Computed values

## NH3 adsorbed on (110)-oriented Mo precovered with ethylbenzene at 1.1 × 10¹⁴ molecules/cm², 1.75 nm² cell, PhEt: ethylbenzene
r2SCAN+rVV10//rev-vdW-DF2 results
remark: the same calculation in rev-vdW-DF2 missed its lab check on clean surfaces; the clean surface's cell may differ in width
change in adsorption energy relative to the clean surface (positive = weaker binding): 0.12 eV